A (20-1)-oriented surface of monoclinic Zr$_2$TiC$_2$ in C2/m was studied in DFT (r2SCAN), where its specific surface energy equals 1.88 J/m2.
A (10-1)-oriented surface of monoclinic Ti$_5$NbC$_5$ in Cm was studied in DFT (r2SCAN), where its specific surface energy equals 2.05 J/m2.
Within r2SCAN+rVV10, a (11-2)-oriented surface of monoclinic BiTeSe$_4$ in P2/m (remark: perhaps lowered by a distortion) is found to have a specific surface energy of 0.25 J/m2.
A (010)-oriented surface of orthorhombic LiSi$_2$P$_3$ in Cmc2$_1$ was studied in DFT (r2SCAN), where its specific surface energy equals 0.67 J/m2.
A (10-17)-oriented surface of rhombohedral Li$_4$LaP$_2$ in R-3m was studied in DFT (r2SCAN), where its specific surface energy equals 0.77 J/m2.
A (111)-oriented surface of spinel manganese thiochromite was studied in DFT (r2SCAN), where its specific surface energy equals 1.01 J/m2.
A (10-14)-oriented surface of rhombohedral PrNiO$_3$ in R-3c was studied in DFT (r2SCAN), where its specific surface energy equals 1.35 J/m2.
A (111)-oriented surface of tetragonal Mn$_2$Fe$_5$Al in P4/mmm was studied in DFT (r2SCAN), where its specific surface energy equals 2.33 J/m2.
Within DFT (r2SCAN), a (10-3)-oriented surface of monoclinic Ca$_2$As$_3$ in P2/c is found to have a specific surface energy of 0.64 J/m2.
A (301)-oriented surface of tetragonal VRh$_8$ in I4/mmm was studied in DFT (r2SCAN), where its specific surface energy equals 2.30 J/m2.
The (101) surface of Y2IrO6 in P212121 was studied in DFT (r2SCAN), where its specific surface energy equals 1.14 J/m2.
Within DFT (r2SCAN), a (021)-oriented surface of orthorhombic Ta$_3$NiB$_3$ in Cmcm (spin polarization neglected) is found to have a specific surface energy of 3.68 J/m2.